{"formula": "La4AsO4I", "sg": "P4/mmm", "xc": "r2SCAN+rVV10", "magnetization M [μB per atom]": 0.00}
{"formula": "Ag2BeSiO4", "sg": "#21", "xc": "r2SCAN", "magnetization M [μB per atom]": 0.00}
{"formula": "enargite-type Cu3PSe4", "xc": "HSE06", "magnetization M [μB per atom]": 0.00}
{"formula": "PbLa2SeS3", "sg": "#62", "xc": "PBEsol", "magnetization M [μB per atom]": 0.00}
{"formula": "LiNi3O4", "sg": "#221", "xc": "r2SCAN", "magnetization M [μB per atom]": 0.00}
{"formula": "Hg3Cl2", "sg": "#12", "xc": "r2SCAN+rVV10", "magnetization M [μB per atom]": 0.00}
{"formula": "Hg5Sn3", "sg": "#63", "xc": "r2SCAN", "magnetization M [μB per atom]": 0.00}
{"formula": "Lu2Hf2TaAg3", "sg": "#129", "xc": "r2SCAN", "magnetization M [μB per atom]": 0.00}
{"formula": "BaIBr", "sg": "#62", "xc": "r2SCAN+rVV10", "magnetization M [μB per atom]": 0.00}
{"formula": "Nb2CN", "sg": "#187", "xc": "PBEsol", "magnetization M [μB per atom]": 0.00}
{"formula": "TiMoSn", "sg": "#63", "xc": "r2SCAN", "magnetization M [μB per atom]": 0.03}
{"formula": "KCl4", "sg": "#141", "xc": "r2SCAN+rVV10", "magnetization M [μB per atom]": 0.00}
{"formula": "H2AsIO4", "sg": "#13", "xc": "r2SCAN+D4", "magnetization M [μB per atom]": 0.00}
{"formula": "AgScS2", "sg": "Fd-3m", "xc": "r2SCAN+rVV10", "magnetization M [μB per atom]": 0.00}
{"formula": "Li4AgH3", "sg": "#166", "xc": "vdW-DF3-opt2", "magnetization M [μB per atom]": 0.00}
{"formula": "BaMo2N4", "sg": "#97", "xc": "r2SCAN", "magnetization M [μB per atom]": 0.00}